First-principles data

Task: estimate the HSE06 result for V_O near the interface of orthorhombic HfO2 with its (100) face on amorphous SiO2 (z = 5.7 Å into a-SiO2 (z = 0 at interface 1), bonding neighbors: 2 Si) (remark: one site in one model; shallow levels aren't counted; includes a wider rearrangement of the stack).
Answer: stable charge with the Fermi level at the VBM of orthorhombic HfO2 2 e and stable charge with the Fermi level at the CBM of orthorhombic HfO2 -2 e